DFT results

Within HSE06-D3(BJ)//r2SCAN+rVV10 with a ωB97M-V cluster correction, the etch step (*Si)2SiF2 + Cl2(g) → (*Si)SiClF2 + *SiCl (Cl2 breaking the Si-Si back bond; once the site has reacted with 1 F2) on F-terminated Si(100)-(2×1) (one F per dimer atom) (1.18 nm² supercell) (remark: r2SCAN+rVV10 missed its lab check on barriers; a lower path may exist; for an etchant aimed at that atom, though a free one may go elsewhere) is found to have a ΔE‡ relative to the adsorbed reactants of 1.31 eV, a transition-state energy relative to the separated reactants of 1.09 eV and an overall activation barrier ΔE‡ (largest uphill difference between any state and a subsequent one) of 1.31 eV. The reaction O-VOCl2* + H → O-VOCl* + HCl (ligand's removal by a hydrogen atom; following O-H* + VOCl3 → O-VOCl2* + HCl; the grafted V is bonded to one O of the surface) on low-cristobalite SiO2(101) with 4.9 single silanol groups per square nanometre (surface cell area 1.63 nm²) was studied in RPBE//r2SCAN+rVV10 (remark: not checked against measurements), where its forward reaction barrier from the adsorbed state equals 0.06 eV, its transition-state energy relative to the separated reactants equals 0.10 eV, its activation energy of the reverse reaction starting from the adsorbed products equals 1.39 eV and its maximum uphill energy along the full pathway through desorption, from any state to any later one equals 0.10 eV. Within HSE06-D3(BJ)//r2SCAN+rVV10, the reaction Te(C2H5)2(g) → TeC2H5* + C2H5* (dissociative adsorption; TeC2H5 goes to the Ga atom and C2H5 to the P atom) at two bonded surface atoms (bare Ga and bare P) on clean GaP(110) (1.25 nm² cell) (remark: r2SCAN+rVV10 missed its lab check on barriers) is found to have a barrier height ΔE‡ referenced to the adsorbed reactant state of 2.03 eV, a transition-state energy relative to the separated reactants of 0.31 eV and a reverse activation energy of 2.53 eV. Within r2SCAN+rVV10, the etch step (*N)SiCl3 + HCl(g) + H2O(g) → *NH + H2O(g) + SiCl4(g) (HCl breaking the last Si-N back bond, with H2O as the proton's relay; once the site has reacted with 2 HCl) on β-Si3N4(0001) slab covered with 6.0 Cl/nm² and 6.0 NH/nm² (1.50 nm² supercell) (remark: this method missed its lab check on barriers; includes the strain of a crowded layer) is found to have a ΔE‡ relative to the adsorbed reactants of 1.45 eV, a transition-state energy relative to the separated reactants of 0.77 eV, a reverse barrier height measured from the adsorbed product state of 2.74 eV and a largest forward energy span between any two states of the reaction profile, including desorption of 1.45 eV. Within rev-vdW-DF2//r2SCAN+rVV10, the reaction WCl5 → WCl4* + Cl* (dissociative adsorption) on Au(111) surface, no adsorbates or surface termination groups (surface cell area 1.16 nm²) (remark: r2SCAN+rVV10 missed its lab check on barriers) is found to have a forward reaction barrier from the adsorbed state of 0.59 eV, a transition-state energy relative to the separated reactants of -0.21 eV, a reverse activation energy of 0.31 eV and an Ea,overall (largest energy increase from any state to a later one) of 0.59 eV. The etch step Br2(g) → Br (on a further H) + Br (on the site's own Ge and its neighbour Ge), with the surface's Ge-Ge (the named bond) and Ge-Ge and Ge-H parted, which frees HBr (the first reaction of Br2 near the Ge-Ge back bond of (*Ge)(*GeH)GeBr2; once the site has reacted with 1 HBr) on Ge(110) covered by 1 ML H (one per top Ge atom) (surface unit cell of 1.36 nm²) was studied in r2SCAN+rVV10 (remark: this method missed its lab check on barriers; a lower path may exist; another bond may react more easily), where its intrinsic barrier from the adsorbed state equals 0.45 eV, its transition-state energy relative to the separated reactants equals -0.05 eV and its reverse activation energy equals 0.76 eV. Within rev-vdW-DF2//r2SCAN+rVV10, the etch step *MoCl + *Cl → MoCl2(g) (the Mo is an adatom, and takes Cl from the terrace) on Mo(110) + 3.6 Cl nm⁻² (terrace) (surface unit cell of 1.12 nm²) (remark: not checked against measurements; a higher saddle may lie on the way) is found to have an energy barrier of 0.29 eV and an Ea,rev (from the adsorbed products) of 0.52 eV. The reaction SiCl4 → SiCl3* + Cl* (dissociative adsorption) on bare anatase TiO2(101) (1.16 nm² surface cell) was studied in r2SCAN+rVV10 (remark: this method missed its lab check on barriers; a barrierless path may exist), where its barrier height ΔE‡ referenced to the adsorbed reactant state equals 0.29 eV, its transition-state energy relative to the separated reactants equals -0.38 eV, its reverse activation energy equals 1.25 eV and its overall ΔE‡ (greatest rise from any state to any that follows it) equals 0.29 eV. The etch step H2O2(g) → H2O (near the surface, with no covalent bond to it) + O (on a further Ge and its neighbour Ge), with the surface's Ge-Ge and Ge-Ge parted (the first reaction of H2O2 near the Ge-Ge back bond of (*Ge)(*Si)(*SiH)GeH) on Si0.5Ge0.5(100)-2×1 with one H saturating the dangling bond of each dimer atom (near the site: one Ge that starts bonded to Si at 2.38, Ge at 2.44, Ge at 2.44 and Ge at 2.46 Å, 1.22 nm² cell) was studied in r2SCAN+rVV10 (remark: this method missed its lab check on barriers; another bond may react more easily; one random arrangement of the alloy), where its ΔE‡ relative to the adsorbed reactants equals 0.75 eV, its transition-state energy relative to the separated reactants equals 0.46 eV, its reverse activation energy equals 1.96 eV and its overall activation barrier ΔE‡ (largest uphill difference between any state and a subsequent one) equals 0.75 eV. The reaction Ga-O + H2O → Ga-OH + H-O of one molecule with one Ga-O bond in vitreous InGaZnO4 (one representative site: d(Ga–O) = 1.84 Å, attacked Ga neighbors 4 O, leaving O neighbors 2 Ga + 1 Zn, ∠Ga–O–X = 118°, 122° from this bond) was studied in rev-vdW-DF2 on r2SCAN+rVV10 geometries (remark: barely checked against measurements; a learned potential made the glass; other bonds change too; probably about 0.2 eV too low, to judge by coupled cluster on molecules; the search is unsure in glasses with a metal; includes the molecule's move from another atom, where it may react more easily; the attacked bond doesn't fully break), where its barrier to reaction from the molecule's energetically most favourable state beside the bond equals 0.18 eV. The reaction PH3(g) → PH2* + H* (dissociative adsorption; PH2 goes to the In atom and H to the Sb atom) at two bonded surface atoms (bare In and bare Sb) on clean (110) surface of InSb (surface cell area 1.80 nm²) was studied in r2SCAN+rVV10 (remark: this method missed its lab check on barriers), where its forward reaction barrier from the adsorbed state equals 1.49 eV, its transition-state energy relative to the separated reactants equals 0.83 eV and its reverse activation energy equals 1.05 eV. Within r2SCAN+rVV10, the ligand transfer F* + Al(CH3)2(OCH3) → OCH3* + AlF(CH3)2, which hands OCH3 to a top La atom (originally bonded to 9 F) on LaF3(0001) (1.33 nm² cell) (remark: this method missed its lab check on barriers; a higher saddle may lie on the way; a lower path may exist; other bonds change too) is found to have an intrinsic barrier from the adsorbed state of 1.27 eV, a transition-state energy relative to the separated reactants of -1.03 eV, an Ea,rev (from the adsorbed products) of 1.04 eV and an effective activation energy Ea,eff (largest uphill climb from any state to a later one, desorption included) of 2.25 eV. Within RPBE//r2SCAN+rVV10, the ligand transfer F* + SiBr4 → Br* + SiFBr3, which hands Br to a top Hf atom (originally bonded to 6 F) on HfF4 (100) (surface unit cell of 1.52 nm²) (remark: r2SCAN+rVV10 missed its lab check on barriers) is found to have an intrinsic barrier from the adsorbed state of 1.18 eV, a transition-state energy relative to the separated reactants of 1.87 eV and an Ea,rev (from the adsorbed products) of 1.17 eV. Within RPBE//r2SCAN+rVV10, the reaction O-H* + Hf(MeCp)2Me(OMe) → O-Hf(MeCp)2Me* + MeOH (first ligand exchange) on hydroxylated monoclinic HfO2(-111) surface with terminal and bridging OH densities of 2.3 and 2.3 nm⁻², respectively (surface cell area 1.31 nm²) (remark: r2SCAN+rVV10 missed its lab check on barriers; a lower path may exist) is found to have a forward activation energy, maximum minimum-to-transition-state rise of 0.46 eV, a transition-state energy relative to the separated reactants of 1.80 eV and a back-reaction barrier (largest minimum-to-saddle climb) of 0.42 eV. Within rev-vdW-DF2//r2SCAN+rVV10, the reaction Te (adatom) + P (top layer) → Te (top layer) + P (adatom) (an adatom's exchange into the top layer) on clean (110) surface of InP (surface cell area 1.47 nm²) (remark: not checked against measurements) is found to have an activation energy Ea of 0.90 eV and a reverse activation energy of 0.69 eV. Within HSE06-D3(BJ)//r2SCAN+rVV10, the etch step PF3(g) → F (on 2 Zr) + PF2 (on 1 O and 1 Zr), with the surface's Zr-O parted (PF3 breaking its P-F bond) on bare monoclinic ZrO2(001) (1.07 nm² cell) (remark: not checked against measurements; the surface is metastable, as it has a lower form) is found to have an intrinsic barrier from the adsorbed state of 0.04 eV, a transition-state energy relative to the separated reactants of -0.70 eV, a reverse activation energy of 2.51 eV and an Ea,overall (largest rise from any state to a later one) of 0.04 eV. Within rev-vdW-DF2//r2SCAN+rVV10, the reaction PH2C(CH3)3(g) → PHC(CH3)3* + H* (dissociative adsorption; PHC(CH3)3 goes to the Ga atom and H to the Sb atom) at two bonded surface atoms (bare Ga and bare Sb) on clean (110) surface of GaSb (surface cell area 1.58 nm²) (remark: r2SCAN+rVV10 missed its lab check on barriers) is found to have a forward reaction barrier from the adsorbed state of 1.51 eV, a transition-state energy relative to the separated reactants of 0.53 eV and a reverse activation energy of 0.66 eV. The reaction B(C2H5)3(g) → B(C2H5)2* + C2H5* (dissociative adsorption; B(C2H5)2 goes to the Ga adatom and C2H5 to the Ga rest atom) at an adatom and the nearest rest atom (bare Ga and bare Ga) on clean GaN(0001)-(2×2) with Ga adatoms (surface cell area 1.05 nm²) was studied in r2SCAN+rVV10 (remark: this method missed its lab check on barriers), where its forward reaction barrier from the adsorbed state equals 0.71 eV, its transition-state energy relative to the separated reactants equals -0.21 eV, its reverse activation energy equals 0.47 eV and its Ea,overall (largest energy increase from any state to a later one) equals 0.71 eV. The reaction O-H* + (O)2Ta(NMe2)3* → (O)3Ta(NMe2)2* + HNMe2 (later ligand exchange; following O-H* + Ta(NMe2)5 → O-Ta(NMe2)4* + HNMe2 and then O-H* + O-Ta(NMe2)4* → (O)2Ta(NMe2)3* + HNMe2; the grafted Ta is bonded to two O and one OH of the surface) on hydroxylated α-Al2O3(0001) slab carrying 15.3 bridging OH groups per square nanometre (1.37 nm² surface cell) was studied in rev-vdW-DF2//r2SCAN+rVV10 (remark: r2SCAN+rVV10 missed its lab check on barriers), where its Ea equals 0.35 eV and its Ea,rev (from adsorbed products) equals 0.01 eV. The reaction H2(g) + Cl* → H* + HCl(g) (exchange with a surface group; the two bonds swap partners) at a surface Si atom on 3C-SiC(001)-2×1 with H on all other surface sites (Si-H at a neighbouring site, 1.52 nm² periodic surface cell) was studied in r2SCAN+rVV10 (remark: not checked against measurements), where its forward reaction barrier from the adsorbed state equals 2.10 eV, its transition-state energy relative to the separated reactants equals 2.07 eV and its activation energy of the reverse reaction starting from the adsorbed products equals 1.39 eV. The reaction Zn(C2H5)2(g) + NH2* → NH(ZnC2H5)* + C2H6(g) (exchange with a surface group; the two bonds swap partners) at a surface Al atom on (10-10) face of AlN, otherwise bare (next to one H-capped N atom, supercell area 1.23 nm²) was studied in r2SCAN+rVV10 (remark: not checked against measurements; a barrierless path may exist; a higher saddle may lie on the way; a lower path may exist; the saddle covers only a later part of the step), where its activation barrier from the start of the path equals 0.99 eV, its transition-state energy relative to the separated reactants equals -1.99 eV and its maximum rise in energy from any state to a later one on the full reaction and desorption profile equals 1.14 eV. Within rev-vdW-DF2//r2SCAN+rVV10, the reaction In(CH3)3(g) + H* → In(CH3)2* + CH4(g) (exchange with a surface group; the molecule's C atom bonds to the surface group's H atom, and the rest of the molecule stays on the surface) at a surface P atom on H:InP(001)-2×2 (1 H atom per dimer, A_cell = 1.39 nm²) (remark: not checked against measurements) is found to have a forward reaction barrier from the adsorbed state of 0.79 eV, a transition-state energy relative to the separated reactants of -0.06 eV and an activation energy of the reverse reaction starting from the adsorbed products of 1.70 eV. The reaction N-TiCl3* + NH3 + NH3 → N-TiCl2(NH2)* + NH3·HCl (co-reactant's ligand exchange; following N-H* + TiCl4 → N-TiCl3* + HCl; the grafted Ti is bonded to one N and two NH of the surface) on TiN(111), with a full layer of NH in the places of the next N (0.93 nm² cell) was studied in RPBE//r2SCAN+rVV10 (remark: r2SCAN+rVV10 missed its lab check on barriers; a higher saddle may lie on the way; the saddle covers only a later part of the step; the saddle covers only part of the step; the saddle may be that of another motion), where its forward reaction barrier from the adsorbed state equals 0.51 eV, its transition-state energy relative to the separated reactants equals 0.01 eV and its reverse reaction barrier measured from an intermediate equals 0.39 eV. Within HSE06-D3(BJ)//r2SCAN+rVV10, the reaction C2H5* → H* + C2H4(g) (β-hydride elimination; the group's β H atom goes to a surface As atom that is bonded to its site) at two atoms of one trimer (As-C2H5 and bare As) on otherwise clean GaAs(111)B-2×2 (surface cell area 1.66 nm²) (remark: not checked against measurements; a higher saddle may lie on the way; other bonds change too; the forward barrier counts from a state in which a bond has already changed; the saddle covers only part of the step; the surface rearranged as it relaxed) is found to have an activation energy from the start of the reaction path of 1.85 eV and an activation energy of the reverse reaction starting from the adsorbed products of 0.67 eV.